Simulation summary

[r2SCAN with HSE06 band edges] wurtz-stannite ZnAg2SiS4, S-site N, Wyckoff site 2a, x = 0, y = 0.65, z = 0.32: acceptor level (0/-1) above Ev = 0.78 eV, acceptor level (0/-1) below Ec = 1.76 eV
[r2SCAN] IGZO (InGaZnO4) in P2/m, vacancy–W complex (V_{In}–W_{In}), ordered mixed crystal: double donor level (+2/+1) above Ev = -0.31 eV, donor level (+1/0) above Ev = 0.09 eV, acceptor level (0/-1) above Ev = 2.13 eV
[HSE06] W2Ba3O9 in R-3c, O-site C, Wyckoff site 36f, x = -0.0, y = 0.16, z = 0.09 (remark: further charges may be stable): transition level (+4/+3) above Ev = 2.50 eV, transition level (+4/+3) below Ec = 2.51 eV, triple donor level (+3/+2) below Ec = 2.47 eV, double donor level (+2/+1) above Ev = 2.96 eV, double donor level (+2/+1) below Ec = 2.05 eV, transition level (+1/-2) above Ev = 3.17 eV
[r2SCAN] CuAu-I ordered In0.5Ga0.5As in P-4m2, vacancy–S complex (V_{In}–S_{As}), ordered mixed crystal: acceptor level (0/-1) above Ev = -0.01 eV, double acceptor level (-1/-2) above Ev = 0.34 eV
[HSE06] Ca2ScSbO6 in P21/c, W on Sb's site: donor level (+1/0) above Ev = 4.06 eV, donor level (+1/0) below Ec = 1.73 eV, acceptor level (0/-1) above Ev = 4.60 eV, acceptor level (0/-1) below Ec = 1.18 eV
[HSE06] HfSiO4 in I41/amd, Si on Hf's site next to Si on Hf's site (remark: some electrons of Si_Hf–Si_Hf(-4) may be the host's own; Si_Hf–Si_Hf(-4) may not be converged): transition level (-2/-4) above Ev = 6.75 eV, transition level (-2/-4) below Ec = 0.49 eV
[DD-RSH-CAM] CuYS2 in Pnma, Y-site Zr: donor level (+1/0) above Ev = 2.10 eV, donor level (+1/0) below Ec = 1.00 eV, acceptor level (0/-1) above Ev = 2.92 eV, acceptor level (0/-1) below Ec = 0.18 eV
[r2SCAN+rVV10 with HSE06 band edges] ordered Mg0.5Zn0.5Te in P-4m2, Zn-on-Te antisite defect: double donor level (+2/+1) above Ev = 0.90 eV, double donor level (+2/+1) below Ec = 1.64 eV, donor level (+1/0) above Ev = 1.23 eV, donor level (+1/0) below Ec = 1.31 eV, acceptor level (0/-1) above Ev = 1.79 eV, acceptor level (0/-1) below Ec = 0.75 eV
[HSE06] SnSiSe3 in P2_1/c, Sn-site Sb (remark: further charges may be stable): transition level (+1/-1) above Ev = 1.47 eV, transition level (+1/-1) below Ec = 0.74 eV
[HSE06] CaZrS3O12 in R3c, Ca-site vacancy: double acceptor level (-1/-2) above Ev = 1.69 eV, double acceptor level (-1/-2) below Ec = 4.21 eV
[r2SCAN with HSE06 band edges] skutterudite Co2Ge3S3 in R-3, N on S's site, site 18f at 0.02 0.84 0.83: acceptor level (0/-1) above Ev = 0.01 eV, acceptor level (0/-1) below Ec = 1.18 eV
[HSE06] wurtzite beryllia in P6_3mc, Be-site vanadium: triple donor level (+3/+2) above Ev = 0.41 eV, triple donor level (+3/+2) below Ec = 9.16 eV, double donor level (+2/+1) above Ev = 1.78 eV, double donor level (+2/+1) below Ec = 7.79 eV, donor level (+1/0) above Ev = 5.17 eV, donor level (+1/0) below Ec = 4.40 eV